DFT results

LDA run on ZrNi2In3 (space group P6/mmm) finished: average DOS within approximately ±0.2 eV of the Fermi level = 0.506 states/eV per atom
r2SCAN+rVV10 run on NiGaGe (space group P4/nmm) finished: average DOS within approximately ±0.2 eV of the Fermi level = 0.347 states/eV per atom